[r2SCAN with hybrid band edges] Si0.9Al0.1O0.43N1.01 in contact with gallium nitride (remark: a learned potential made the glass; this method failed a lab check: barrier for electrons): barrier height for electrons going from GaN to Si0.9Al0.1O0.43N1.01 = 2.451 eV
[r2SCAN with HSE06 band edges] palladium ditelluride/AlGaN2(0001) Schottky contact (remark: this method failed its lab check): n-type Schottky barrier height = 1.00 eV, p-type Schottky barrier height = 3.18 eV
[HSE06] C in place of Ge at the interface of TiGe2(010) on Ge(001), 1.24×10¹⁴ per cm² (remark: another sort of site lies lower; an idealized interface; the same calculation in r2SCAN failed its lab check): Φ_Bn = 0.53 eV, SBH for holes = 0.22 eV
[r2SCAN with HSE06 band edges] Er3Si5 on Si(110), with segregated S (remark: this method failed its lab check; 4f levels left out): n-type Schottky barrier height = 0.35 eV, p-type Schottky barrier height = 0.77 eV
[r2SCAN+rVV10 with HSE06 band edges] face-centered cubic palladium(111)/trigonal hafnium disulfide (0001) (remark: this method failed a lab check: a barrier's change between two metals on one substrate): n-type Schottky barrier height = 0.42 eV, p-type Schottky barrier height = 1.42 eV
[r2SCAN with HSE06 band edges] tungsten/Cd2SeTe(110) Schottky contact (remark: this method failed a lab check: a barrier's change between two contacts on one III–V crystal; this method failed a lab check: a barrier's change between two nitrides or other such compounds on Si or Ge): n-type Schottky barrier height = -0.60 eV, p-type Schottky barrier height = 1.70 eV
[r2SCAN with HSE06 band edges] Hf2Ga/SiGe(001) Schottky contact (remark: this method failed its lab check): n-type Schottky barrier height = 0.54 eV, p-type Schottky barrier height = 0.49 eV
[r2SCAN+rVV10 with HSE06 band edges] monolayer tin diselenide in contact with Cu3Au(111) (remark: this method failed a lab check: a barrier's change between two contacts, against spectra): n-type Schottky barrier height = -0.007 eV, p-type Schottky barrier height = 1.442 eV